Computed values

Task: estimate the TASK on r²SCAN geometries result for R3m InGaZnO4 with 25% of the In atoms replaced by Tl (3.1×10²¹ cm⁻³) (non-SOC calculation, crystal with distinct Ga and Zn layers, ordered array of charge-neutral dopants, undoped lattice constants from r2SCAN) (remark: not checked against measurements).
Answer: mean energy of the Tl s level in the conduction band (above the valence band edge) 3.75 eV, bottom of the Tl s level in the conduction band (above the valence band edge) 2.83 eV, top of the Tl s level in the conduction band (above the valence band edge) 4.12 eV, filling of the Tl s level in the conduction band 0.0 % and share on Tl of the Tl s level in the conduction band 40 %

Q: What does TASK on r²SCAN geometries give for InGaZnO4 (R3m) with Tl on 25% of the Ga sites (3.1×10²¹ cm⁻³) (crystal with Ga and Zn in separate layers, periodic array of neutral dopants, at the undoped r2SCAN lattice, no spin-orbit coupling) (remark: not checked against measurements)?
A: The mean energy of the Tl s level in the conduction band (above the valence band edge) is 3.70 eV, the bottom of the Tl s level in the conduction band (above the valence band edge) is 3.01 eV, the top of the Tl s level in the conduction band (above the valence band edge) is 4.04 eV, the filling of the Tl s level in the conduction band is 0.0 % and the share on Tl of the Tl s level in the conduction band is 36 %.

Task: estimate the TASK on r²SCAN geometries result for C2/m β-Ga2O3 with 4.17% Tl-for-Ga substitution (1.6×10²¹ dopants per cm³) (periodically repeated neutral dopants, site with 6 O neighbors and point symmetry m, r2SCAN lattice constants of the pristine host, no SOC) (remark: not checked against measurements).
Answer: mean energy of the Tl s level in the conduction band (above the valence band edge) 4.77 eV, bottom of the Tl s level in the conduction band (above the valence band edge) 4.41 eV, top of the Tl s level in the conduction band (above the valence band edge) 4.97 eV, filling of the Tl s level in the conduction band 0.0 % and share on Tl of the Tl s level in the conduction band 37 %